Relaxed structures from a DFT study of Mo(CH3NCH2) adsorbed on Si-terminated Mo3Si(110) precovered with 17.7 Si per nm²

They can include metastable forms and reference structures, such as a clean host or a free molecule. Learned potentials proposed many of the starting structures, and made any amorphous part.

A slab (C2H5Mo49NSi48), relaxed in rev-vdW-DF2 with the first 32 atoms held:
105
Lattice="11.9807 0 0 -3.9936 11.2955 0 0 0 27.5" pbc="T T F"
Si 5.99 0 6
Si 9.984 1.412 6
Si 1.997 2.824 6
Si 5.99 4.236 6
Si -1.997 5.648 6
Si 1.997 7.06 6
Si 5.99 8.472 6
Si -1.997 9.884 6
Mo 0.499 0.706 6.865
Mo 3.494 0.706 6.865
Mo -0.499 3.53 6.865
Mo 8.486 3.53 6.865
Mo 4.493 6.354 6.865
Mo 7.488 6.354 6.865
Mo 0.499 9.178 6.865
Mo 3.494 9.178 6.865
Mo 7.987 0.706 7.729
Mo 5.99 2.118 7.729
Mo 3.994 3.53 7.729
Mo 1.997 4.942 7.729
Mo 0 6.354 7.729
Mo -1.997 7.766 7.729
Mo 7.987 9.178 7.729
Mo 5.99 10.589 7.729
Mo 1.498 2.118 8.594
Mo 10.483 2.118 8.594
Mo 6.489 4.942 8.594
Mo 9.485 4.942 8.594
Mo 2.496 7.766 8.594
Mo 5.491 7.766 8.594
Mo -1.498 10.589 8.594
Mo 1.498 10.589 8.594
Si 7.999 2.83 9.447
Si 7.979 7.044 9.433
Si 0 0.014 9.47
Si 3.974 1.394 9.48
Si 0.001 4.233 9.45
Si 4.006 5.654 9.457
Si 0.007 8.49 9.466
Si 3.982 9.863 9.457
Mo 6.515 0.748 10.291
Mo 9.46 0.66 10.3
Mo 5.461 3.468 10.294
Mo 2.542 3.579 10.304
Mo 1.471 6.3 10.306
Mo -1.451 6.413 10.296
Mo -2.54 9.15 10.289
Mo 6.516 9.223 10.307
Mo 7.995 4.919 11.137
Mo 1.965 0.696 11.205
Mo 0.01 2.148 11.161
Mo 10.012 3.547 11.168
Mo 5.995 6.347 11.162
Mo 3.987 7.74 11.19
Mo 1.985 9.165 11.185
Mo -0.02 10.587 11.213
Mo 8.388 7.629 12.053
Mo 4.438 10.454 12.122
Mo 4.459 2.062 12.205
Mo 7.605 2.169 12.172
Mo 0.489 4.879 12.194
Mo 3.57 5.041 12.195
Mo -0.492 7.841 12.175
Mo 7.508 10.696 12.226
Si 6.088 0.113 12.704
Si 9.935 1.31 12.736
Si 2.059 2.936 12.707
Si 5.94 4.147 12.674
Si -1.895 5.729 12.672
Si 1.858 7.027 12.704
Si -2.149 9.668 12.745
Si 6.118 8.532 12.754
Si 3.179 0.402 13.479
Si 0.755 9.582 13.479
Si 0.522 1.223 13.602
Si -0.939 3.263 13.617
Si 7.308 5.898 13.6
Si 4.872 6.621 13.636
Si 3.324 8.818 13.57
Si 8.661 3.868 13.677
Si 8.079 0.512 14.347
Si 6.321 2.299 14.355
Si 5.995 10.387 14.425
Si 3.948 3.927 14.454
Si 2.104 5.444 14.486
Si 8.208 7.889 14.672
Si -1.688 6.711 14.806
Si -3.382 10.299 14.763
Si 1.777 2.601 15.151
Si -0.094 8.359 15.246
Si 1.902 11.092 15.2
Si 0.08 4.583 15.275
Si 5.85 8.06 15.379
Mo 4.141 1.685 15.523
Si 2.313 7.712 15.467
Si -1.076 10.697 15.656
Si 5.84 3.995 15.991
N 5.167 2.626 17.149
H 7.024 1.691 17.516
C 3.786 2.669 17.463
H 3.33 3.667 17.478
C 6.103 1.948 18.057
H 3.477 2.02 18.291
H 5.646 1.024 18.441
H 6.354 2.611 18.902

A slab (C2H5Mo49NSi48), relaxed in rev-vdW-DF2 with the first 32 atoms held:
105
Lattice="11.9807 0 0 -3.9936 11.2955 0 0 0 27.5" pbc="T T F"
Si 5.99 0 6
Si 9.984 1.412 6
Si 1.997 2.824 6
Si 5.99 4.236 6
Si -1.997 5.648 6
Si 1.997 7.06 6
Si 5.99 8.472 6
Si -1.997 9.884 6
Mo 0.499 0.706 6.865
Mo 3.494 0.706 6.865
Mo -0.499 3.53 6.865
Mo 8.486 3.53 6.865
Mo 4.493 6.354 6.865
Mo 7.488 6.354 6.865
Mo 0.499 9.178 6.865
Mo 3.494 9.178 6.865
Mo 7.987 0.706 7.729
Mo 5.99 2.118 7.729
Mo 3.994 3.53 7.729
Mo 1.997 4.942 7.729
Mo 0 6.354 7.729
Mo -1.997 7.766 7.729
Mo 7.987 9.178 7.729
Mo 5.99 10.589 7.729
Mo 1.498 2.118 8.594
Mo 10.483 2.118 8.594
Mo 6.489 4.942 8.594
Mo 9.485 4.942 8.594
Mo 2.496 7.766 8.594
Mo 5.491 7.766 8.594
Mo -1.498 10.589 8.594
Mo 1.498 10.589 8.594
Si 0 4.234 9.448
Si 0.004 0.015 9.474
Si 3.975 1.399 9.465
Si 8.001 2.837 9.45
Si 4.009 5.657 9.457
Si 7.974 7.042 9.452
Si 0.005 8.49 9.46
Si 3.987 9.864 9.451
Mo 9.468 0.657 10.302
Mo 6.525 0.752 10.279
Mo 5.46 3.469 10.291
Mo 2.542 3.582 10.304
Mo 1.468 6.308 10.298
Mo -1.463 6.409 10.29
Mo -2.536 9.164 10.303
Mo 6.513 9.216 10.311
Mo 1.985 0.714 11.207
Mo 0.008 2.148 11.16
Mo 10.009 3.546 11.161
Mo 7.987 4.908 11.169
Mo 5.981 6.333 11.204
Mo 3.984 7.74 11.187
Mo 1.985 9.169 11.171
Mo -0.012 10.61 11.177
Mo 8.398 7.65 12.045
Mo -0.504 7.84 12.145
Mo 4.437 10.442 12.108
Mo 4.464 2.075 12.193
Mo 7.601 2.144 12.176
Mo 0.485 4.88 12.177
Mo 3.548 5.037 12.171
Mo 7.513 10.682 12.225
Si 6.084 0.105 12.681
Si 9.935 1.298 12.741
Si 2.055 2.933 12.724
Si 5.927 4.121 12.718
Si -1.896 5.727 12.668
Si 1.85 7.035 12.713
Si 6.119 8.521 12.763
Si -2.118 9.699 12.762
Si 0.735 9.577 13.431
Si 3.217 0.381 13.533
Si 0.528 1.199 13.589
Si -0.919 3.248 13.6
Si 7.327 5.903 13.585
Si 4.81 6.629 13.646
Si 3.321 8.817 13.579
Si 8.689 3.825 13.653
Si 8.037 0.505 14.33
Si 6.219 2.255 14.405
Si 3.984 3.792 14.449
Si 2.134 5.354 14.417
Si 5.98 10.392 14.418
Si 8.207 7.86 14.691
Si -1.667 6.683 14.809
Si -3.374 10.243 14.782
Si 1.741 2.552 15.172
Si 0.054 4.639 15.225
Si -0.091 8.355 15.235
Si 1.871 10.986 15.172
Si 6.156 4.524 15.393
Si 2.301 7.613 15.414
Si 5.835 8.062 15.371
Mo 4.062 1.481 15.531
Si -1.176 10.512 15.871
N 3.72 1.077 17.434
C -0.979 11.127 17.709
H 2.054 0.009 18.235
H 4.534 2.83 18.264
H -0.37 10.439 18.33
C 3.996 1.924 18.579
H 3.055 2.228 19.076
H 4.613 1.385 19.321

A slab (C2H5Mo49NSi48), relaxed in rev-vdW-DF2 with the first 32 atoms held:
105
Lattice="11.9807 0 0 -3.9936 11.2955 0 0 0 27.5" pbc="T T F"
Si 5.99 0 6
Si 9.984 1.412 6
Si 1.997 2.824 6
Si 5.99 4.236 6
Si -1.997 5.648 6
Si 1.997 7.06 6
Si 5.99 8.472 6
Si -1.997 9.884 6
Mo 0.499 0.706 6.865
Mo 3.494 0.706 6.865
Mo -0.499 3.53 6.865
Mo 8.486 3.53 6.865
Mo 4.493 6.354 6.865
Mo 7.488 6.354 6.865
Mo 0.499 9.178 6.865
Mo 3.494 9.178 6.865
Mo 7.987 0.706 7.729
Mo 5.99 2.118 7.729
Mo 3.994 3.53 7.729
Mo 1.997 4.942 7.729
Mo 0 6.354 7.729
Mo -1.997 7.766 7.729
Mo 7.987 9.178 7.729
Mo 5.99 10.589 7.729
Mo 1.498 2.118 8.594
Mo 10.483 2.118 8.594
Mo 6.489 4.942 8.594
Mo 9.485 4.942 8.594
Mo 2.496 7.766 8.594
Mo 5.491 7.766 8.594
Mo -1.498 10.589 8.594
Mo 1.498 10.589 8.594
Si 7.988 2.823 9.439
Si -0.006 4.234 9.418
Si 7.969 7.037 9.435
Si 0.003 0.005 9.472
Si 3.977 1.387 9.485
Si 4.005 5.657 9.452
Si 0.003 8.489 9.467
Si 3.978 9.857 9.463
Mo 6.516 0.744 10.301
Mo 9.454 0.654 10.297
Mo 5.461 3.469 10.29
Mo 2.547 3.579 10.294
Mo 1.464 6.321 10.287
Mo -1.47 6.419 10.299
Mo -2.529 9.152 10.295
Mo 6.524 9.214 10.314
Mo 0.001 2.137 11.137
Mo 9.977 3.513 11.126
Mo 7.971 4.887 11.148
Mo 1.974 0.72 11.232
Mo 5.973 6.329 11.187
Mo 3.989 7.736 11.2
Mo 1.974 9.13 11.205
Mo -0.023 10.573 11.239
Mo 0.404 4.826 12.026
Mo 8.379 7.64 12.023
Mo 4.45 10.458 12.107
Mo 4.472 2.056 12.193
Mo 7.593 2.139 12.232
Mo 3.569 5.048 12.156
Mo 7.531 10.705 12.233
Mo -0.497 7.812 12.255
Si 6.075 0.084 12.714
Si 9.944 1.315 12.727
Si 2.074 3.021 12.727
Si 5.911 4.164 12.701
Si -1.949 5.714 12.655
Si 1.816 6.869 12.75
Si 6.124 8.54 12.764
Si -2.133 9.664 12.765
Si 3.199 0.434 13.508
Si 0.825 9.508 13.523
Si 0.578 1.253 13.589
Si -0.905 3.292 13.593
Si 7.377 5.93 13.553
Si 3.337 8.808 13.564
Si 8.736 3.835 13.679
Si 4.786 6.712 13.713
Si 8.039 0.517 14.342
Si 6.205 2.392 14.39
Si 3.925 3.973 14.439
Si 5.988 10.411 14.403
Si 0.512 4.871 14.736
Si 8.383 7.843 14.674
Si -3.409 10.288 14.725
Si 2.681 6.076 14.845
Si -1.382 6.611 14.825
Si 1.736 2.693 15.185
Si 6.204 4.661 15.32
Si 1.849 11.195 15.264
Si 5.974 8.121 15.363
Si -0.22 8.557 15.366
Mo 4.08 1.697 15.492
Si 2.227 8.79 15.714
Si -1.223 10.806 15.686
H 3.974 4.252 17.408
N 4.445 2.251 17.583
C 4.35 3.45 18.047
H 5.925 0.876 18.172
H 4.254 0.36 18.478
C 4.936 1.22 18.509
H 4.641 3.685 19.079
H 5.006 1.607 19.537

A slab (C2H5Mo49NSi48), relaxed in rev-vdW-DF2 with the first 32 atoms held:
105
Lattice="11.9807 0 0 -3.9936 11.2955 0 0 0 27.5" pbc="T T F"
Si 5.99 0 6
Si 9.984 1.412 6
Si 1.997 2.824 6
Si 5.99 4.236 6
Si -1.997 5.648 6
Si 1.997 7.06 6
Si 5.99 8.472 6
Si -1.997 9.884 6
Mo 0.499 0.706 6.865
Mo 3.494 0.706 6.865
Mo -0.499 3.53 6.865
Mo 8.486 3.53 6.865
Mo 4.493 6.354 6.865
Mo 7.488 6.354 6.865
Mo 0.499 9.178 6.865
Mo 3.494 9.178 6.865
Mo 7.987 0.706 7.729
Mo 5.99 2.118 7.729
Mo 3.994 3.53 7.729
Mo 1.997 4.942 7.729
Mo 0 6.354 7.729
Mo -1.997 7.766 7.729
Mo 7.987 9.178 7.729
Mo 5.99 10.589 7.729
Mo 1.498 2.118 8.594
Mo 10.483 2.118 8.594
Mo 6.489 4.942 8.594
Mo 9.485 4.942 8.594
Mo 2.496 7.766 8.594
Mo 5.491 7.766 8.594
Mo -1.498 10.589 8.594
Mo 1.498 10.589 8.594
Si 8.001 2.834 9.45
Si -0.001 4.233 9.449
Si 7.971 7.036 9.443
Si 0.005 0.013 9.475
Si 3.972 1.394 9.479
Si 4.007 5.656 9.455
Si 0.004 8.49 9.463
Si 3.988 9.863 9.45
Mo 6.523 0.75 10.282
Mo 9.466 0.658 10.298
Mo 5.46 3.468 10.289
Mo 2.538 3.582 10.303
Mo 1.463 6.306 10.298
Mo -1.462 6.413 10.293
Mo -2.537 9.153 10.292
Mo 6.521 9.216 10.309
Mo 1.972 0.707 11.227
Mo 0.01 2.149 11.163
Mo 10.011 3.545 11.161
Mo 7.984 4.902 11.164
Mo 5.981 6.337 11.197
Mo 3.984 7.742 11.18
Mo 1.984 9.166 11.167
Mo -0.017 10.593 11.211
Mo 8.394 7.643 12.044
Mo 4.446 10.444 12.113
Mo 4.464 2.072 12.201
Mo 7.595 2.147 12.185
Mo 0.483 4.884 12.184
Mo 3.556 5.041 12.169
Mo -0.497 7.845 12.175
Mo 7.525 10.691 12.231
Si 6.091 0.098 12.685
Si 9.934 1.299 12.734
Si 2.056 2.948 12.726
Si 5.929 4.132 12.703
Si -1.905 5.729 12.662
Si 1.853 7.035 12.694
Si 6.121 8.528 12.756
Si -2.134 9.684 12.757
Si 3.197 0.432 13.513
Si 0.752 9.584 13.47
Si 0.525 1.22 13.621
Si -0.916 3.249 13.606
Si 7.339 5.913 13.561
Si 4.808 6.648 13.644
Si 3.314 8.826 13.562
Si 8.704 3.825 13.659
Si 8.052 0.49 14.338
Si 6.244 2.275 14.391
Si 3.982 3.852 14.434
Si 2.148 5.412 14.438
Si 5.992 10.386 14.421
Si 8.237 7.866 14.687
Si -1.64 6.659 14.812
Si -3.415 10.28 14.766
Si 1.793 2.579 15.202
Si 0.088 4.626 15.216
Si -0.089 8.344 15.23
Si 1.879 11.079 15.208
Si 6.19 4.566 15.336
Si 2.313 7.685 15.435
Si 5.86 8.063 15.372
Mo 4.13 1.608 15.518
Si -1.113 10.642 15.645
H 3.995 4.061 17.519
N 4.42 2.045 17.638
C 4.319 3.226 18.145
H 5.793 0.549 18.19
H 4.093 0.163 18.511
C 4.841 0.967 18.544
H 4.561 3.414 19.199
H 4.951 1.332 19.577

A slab (Mo48Si48), relaxed in rev-vdW-DF2 with the first 32 atoms held:
96
Lattice="11.9807 0 0 -3.9936 11.2955 0 0 0 27.5" pbc="T T F"
Si 5.99 0 6
Si 9.984 1.412 6
Si 1.997 2.824 6
Si 5.99 4.236 6
Si -1.997 5.648 6
Si 1.997 7.06 6
Si 5.99 8.472 6
Si -1.997 9.884 6
Mo 0.499 0.706 6.865
Mo 3.494 0.706 6.865
Mo -0.499 3.53 6.865
Mo 8.486 3.53 6.865
Mo 4.493 6.354 6.865
Mo 7.488 6.354 6.865
Mo 0.499 9.178 6.865
Mo 3.494 9.178 6.865
Mo 7.987 0.706 7.729
Mo 5.99 2.118 7.729
Mo 3.994 3.53 7.729
Mo 1.997 4.942 7.729
Mo 0 6.354 7.729
Mo -1.997 7.766 7.729
Mo 7.987 9.178 7.729
Mo 5.99 10.589 7.729
Mo 1.498 2.118 8.594
Mo 10.483 2.118 8.594
Mo 6.489 4.942 8.594
Mo 9.485 4.942 8.594
Mo 2.496 7.766 8.594
Mo 5.491 7.766 8.594
Mo -1.498 10.589 8.594
Mo 1.498 10.589 8.594
Si 7.981 7.038 9.441
Si 0.006 0.006 9.461
Si 3.973 1.392 9.47
Si 7.999 2.841 9.456
Si -0.003 4.235 9.454
Si 4.005 5.657 9.453
Si 0.003 8.49 9.468
Si 3.981 9.864 9.452
Mo 6.526 0.75 10.28
Mo 9.453 0.659 10.293
Mo 5.463 3.464 10.286
Mo 2.533 3.585 10.293
Mo 1.465 6.319 10.301
Mo -1.461 6.41 10.301
Mo -2.525 9.151 10.31
Mo 6.519 9.207 10.302
Mo 1.979 0.695 11.21
Mo 0.018 2.134 11.152
Mo 10.007 3.535 11.171
Mo 7.992 4.918 11.189
Mo 5.996 6.337 11.192
Mo 3.997 7.746 11.18
Mo 1.989 9.158 11.181
Mo -0.019 10.586 11.206
Mo 3.56 5.049 12.142
Mo 8.397 7.651 12.052
Mo 4.451 10.442 12.114
Mo 4.415 2.054 12.169
Mo 7.594 2.136 12.2
Mo 0.48 4.876 12.17
Mo -0.501 7.856 12.189
Mo 7.518 10.695 12.154
Si 6.081 0.107 12.687
Si 9.966 1.306 12.702
Si 2.038 2.929 12.722
Si 5.932 4.112 12.71
Si -1.894 5.72 12.679
Si 1.862 7.047 12.73
Si 6.092 8.521 12.747
Si -2.156 9.726 12.803
Si 0.65 9.658 13.502
Si 3.159 0.476 13.642
Si -0.878 3.221 13.627
Si 7.308 5.894 13.614
Si 4.834 6.597 13.648
Si 3.161 8.973 13.631
Si 0.595 1.201 13.675
Si 8.686 3.807 13.693
Si 8.193 0.641 14.338
Si 5.973 2.094 14.346
Si 3.924 3.559 14.348
Si 2.142 5.241 14.309
Si 6 10.402 14.357
Si 8.154 7.893 14.666
Si -1.724 6.775 14.771
Si -3.518 10.372 14.784
Si 0.05 4.702 15.176
Si 0.089 8.148 15.173
Si 2.045 11.074 15.179
Si 1.805 2.688 15.315
Si 6.047 4.365 15.317
Si 2.421 7.423 15.357
Si 5.809 8.115 15.362
Si -0.321 10.589 15.736
